First-principles data

Calculations on the elementary step CH3N(C)CH3* + O* → CH3N(C)CH2* + OH* on W(110) with RPBE//rev-vdW-DF2 (remark: not checked against measurements) yield a reaction energy (each species adsorbed separately) of 1.03 eV.
With r²SCAN+rVV10//rev-vdW-DF2, we obtain for the reaction H2* + Cl* → HCl* + H* on Rh(111) (remark: not checked against measurements; the slab's lower magnetic state isn't used) a reaction energy (each species adsorbed separately) of 1.11 eV.
Calculations on the gas-phase reaction NHBr2 → NHBr + Br with r²SCAN-D4//PBE0-D3(BJ) (remark: not checked against measurements) yield a bond dissociation enthalpy at 298 K of 151.7 kJ/mol.
Calculations on the bond-breaking step that turns adsorbed Ti(NH3)Cl2 into adsorbed Ti(NH3)Cl plus chlorine adatom on N/Ti-terminated TiN(100) with rev-vdW-DF2 (remark: this method puts whole depositions too far uphill) yield a reaction energy (each species adsorbed separately) of 1.18 eV.
Calculations on a Cl atom (bonded to Si; one of 2 alike) of gaseous silicon dichloride (SiCl2) (isolated molecule) with r²SCAN on r²SCAN+rVV10 geometries yield a Bader charge of Cl (ground state) of -0.73 e and a Bader charge of Cl (with the core hole, counting its charge) of 0.03 e.
With optB88-vdW//r²SCAN+rVV10, we obtain for the reaction O-H* + Ru(EtCp)2 → O-Ru(EtCp)* + EtCpH (Ru(EtCp)2 = bis(ethylcyclopentadienyl)ruthenium) at a full inhibitor layer of aniline (bound by aniline + OH* → C6H6N* + H2O; 4.5 per nm²) on amorphous Al2O3 surface with an OH density of 7.2 nm⁻² (1.11 nm² cell) (remark: not checked against measurements; from a constrained structure, not a true saddle; one patch of a glass that a learned potential made; the slab has a lower form) a transition-state energy (relative to the separated reactants) of 8.31 eV, an activation barrier (from the adsorbed state) of 9.19 eV and a shift of the transition-state energy by the inhibitor (inhibited less uninhibited surface, each at its best site) of 7.77 eV.
With r²SCAN on r²SCAN+rVV10 geometries, we obtain for reacted F2 (split into 2 × F (on Si)) on Si(111), with one H on each top Si atom (coverage 0.87 per nm²) (remark: other products may be lower) a shift of the vacuum level by the adsorbate (relative to the adsorbate-free surface) of 0.33 eV.
With HSE06, we obtain for copper on the hafnium site in monoclinic hafnia (charge -2, spin 1/2, about C1 symmetry, nucleus: Cu with 4 O at 1.91 to 2.11 Å, part of the defect and with the most spin) (remark: transition-metal guests' couplings missed their lab check; the orbital term is left out, and may be large) an axial ⁶³Cu hyperfine coupling b (A∥ = a + 2b) of -289 MHz.
Calculations on cleavage of SiFN(CH3)2* into N(CH3)2* and SiF* on δ-Ni2Si(100) terminated by Ni (axis convention b < a < c) with r²SCAN+rVV10//rev-vdW-DF2 (remark: not checked against measurements) yield a reaction energy (each species adsorbed separately) of 0.69 eV.
Calculations on Si-Si scission by HF(aq) (Si model cluster: SiH2(OH)-SiH2OH) (3 further explicit waters, etchant at 1 mol/L, associative path) with ωB97M-V/SMD//B3LYP-D4 (remark: this method missed its lab check) yield a gas-phase electronic part of the Gibbs energy barrier at 25 °C of -6.4 kJ/mol, a continuum solvation part of the Gibbs energy barrier at 25 °C of 25.4 kJ/mol, a zero-point part of the Gibbs energy barrier at 25 °C of -3.4 kJ/mol, a thermal enthalpy part of the Gibbs energy barrier at 25 °C of 0.1 kJ/mol and an entropic (-TΔS) part of the Gibbs energy barrier at 25 °C of 47.8 kJ/mol.
With rev-vdW-DF2, we obtain for the reaction ZrCp2* + H* → Zr(Cp)* + CpH* on Si-terminated ZrSi2(021) (axes c < a < b) (remark: this method missed its lab check; the path may rise further; only an estimate, as no saddle converged) an activation barrier from the separately adsorbed reactants of 1.87 eV.
Calculations on an Ru adatom on Ru(0001) with transition-state theory on PBEsol with r²SCAN+rVV10's prefactor (remark: the same calculation in r2SCAN+rVV10 missed its lab check on barriers; functionals disagree on its spin) yield a rate per path of hopping in the easiest direction (25 °C) of 460 s⁻¹, a rate per path of hopping in the easiest direction (100 °C) of 43000 s⁻¹, a rate per path of hopping in the easiest direction (250 °C) of 7.8e+06 s⁻¹ and a rate per path of hopping in the easiest direction (400 °C) of 1.4e+08 s⁻¹.